Simulation summary

[MACE-MPA-0 (machine-learned potential)] Al3Co2 (P-3m1, No. 164): V/N = 13.7 Å3/atom
[HSE06] Y2CsF7 (Cmmm, No. 65): V/N = 17.9 Å3/atom
[r2SCAN+D3(BJ)-ATM] CS2 (Pnma), at 0.5 GPa: V/N = 24.6 Å3/atom
[rev-vdW-DF2] Ti3S2Te4 (P3m1): V/N = 24.2 Å3/atom